Computed values

[vdW-DF2] Hf2TiIrO8 in C2/m, -1.5% biaxial strain in the (001) plane: theoretical bandgap = 0.00 eV
[HSE06 hybrid DFT] Ti₃GaN₂ in P6₃/mmc, at 5 GPa: D(E) averaged from about 0.4 eV below to about 0.4 eV above EF = 0.374 states/eV per atom
[HSE06 hybrid DFT] Y₂W in I4/mmm, at 4 GPa (remark: without LO-TO splitting): maximum zone-center phonon frequency (no LO-TO splitting) = 187 cm-1
[MACE-MPA-0+D3(BJ) (machine-learned potential)] Rb4OsO4 in C2/m: V/N = 21.6 Å³ per atom
[r2SCAN meta-GGA] TiRhAuSn in F4̄3m: D(E) averaged from about 0.2 eV below to about 0.2 eV above EF = 0.675 states/eV per atom, ⟨vF⟩ = 3.347 10⁵ m/s
[DFT-LDA] LaCuN3 in R-3m: V/N = 11.2 Å³ per atom
[optB88-vdW] HfWVTe₆ in P3m1: D(E) averaged from about 0.2 eV below to about 0.2 eV above EF = 0.518 states/eV per atom, degree of spin polarisation around EF = 45.03 %, maximum atom-resolved spin moment = 1.577 μB
[r2SCAN+rVV10] SnSe in I4/mmm: D(E) averaged from about 0.2 eV below to about 0.2 eV above EF = 0.064 states/eV per atom